{"compound": "rutile SnO2", "space_group": "P42/mnm", "system": "Cu(Sn), N↑ − N↓ equivalent to 2 μB at q = -1 and 1 μB at q = -2", "method": "HISS", "remark": "such values missed their lab check", "classical (Franck-Condon) emission energy for radiative electron capture at charge -1 [eV]": 0.46, "vertical photoionisation energy for electron release from charge state -2 [eV]": 2.36, "vertical emission energy for radiative capture of a hole by the defect in charge state -2 [eV]": 1.69, "vertical optical transition energy for hole ionization at q = -1 [eV]": 3.59}
{"compound": "bixbyite Sc2O3", "system": "Mg(Sc), Sc site, CN = 6 (O), d_avg = 2.12 Å, M = 1 μB (q = 0), 0 μB (q = -1), metastable at q = -1", "method": "HISS", "remark": "the same atoms are lower as another defect; such values missed their lab check", "classical (Franck-Condon) emission energy for radiative electron capture at charge 0 [eV]": 3.78, "vertical optical transition energy for hole ionization at q = 0 [eV]": 2.87}